{"compound": "CuBe₂GaSe₄", "space_group": "I4̄2m", "method": "r²SCAN", "atomic volume [Å³/atom]": 19.4}
{"compound": "Y₄C₂F", "space_group": "R3̄m", "system": "temperature: 300", "method": "Boltzmann equation in the hybrid HSE06+D3", "remark": "without scattering by electrons; metallic, and in good metals electrons carry most of the heat; the lattice part leaves out scattering by electrons, so may be too high", "κl,avg (HSE06, T = 300 K) [W m-1 K-1]": 4.27, "LTC in the most thermally resistive direction at 300 K from the phonon Boltzmann equation at the HSE06 level [W m-1 K-1]": 1.45, "lattice thermal conductivity anisotropy ratio κ_max/κ_min at 300 K (BTE, HSE06)": 3.91}
{"compound": "Nb2VC2", "space_group": "C2/m", "method": "r²SCAN", "clean-limit coherence length (r2SCAN) [nm]": 1477, "r2SCAN London penetration depth λL in the clean limit [nm]": 60, "twice the first moment of the Eliashberg function α²F(ω) in r2SCAN [meV²]": 657, "ω_log (r2SCAN) [meV]": 30.1}
{"compound": "Al9Si2O16(BO3)", "space_group": "Cm", "method": "r²SCAN", "calculated minimum direct band gap [eV]": 5.78}
{"compound": "Mn₈Co", "space_group": "I4/mmm", "method": "r²SCAN", "atomic volume [Å³/atom]": 14.1}
{"compound": "Zn2Al3CrO8", "space_group": "R-3m", "method": "Boltzmann equation in r2SCAN+U", "κC/(κP + κC) at T = 300 K (r2SCAN+U phonon BTE) [%]": 1.65, "r2SCAN+U BTE mode-averaged phonon linewidth normalized by frequency at 300 K [%]": 0.75}
{"compound": "FeZrF₆", "space_group": "R3̄", "method": "r²SCAN", "atomic volume [Å³/atom]": 15.5}
{"compound": "Zr₂Al₃", "space_group": "Fdd2", "system": "(0 1 1) surface", "method": "r²SCAN", "surface energy σ [J/m^2]": 2.00}
{"compound": "La₃SiN", "space_group": "Pnma", "method": "r2SCAN+rVV10", "bulk modulus B0 [GPa]": 75}
{"compound": "Zn₄BeS₅", "space_group": "I4̄", "method": "r²SCAN", "mass density [g/cm^3]": 3.89, "energy above the lowest-energy combination of other phases [meV/atom]": 9, "cohesive energy per atom [eV atom⁻¹]": 3.47}
{"compound": "C14 Laves phase LuRe₂", "method": "r²SCAN", "enthalpy of formation [eV atom⁻¹]": -0.33}
{"compound": "Ga2TeSe2", "space_group": "I41md", "method": "r²SCAN", "mass density [g/cm^3]": 4.84, "energy above the lowest-energy combination of other phases [meV/atom]": -18, "cohesive energy per atom [eV atom⁻¹]": 3.22}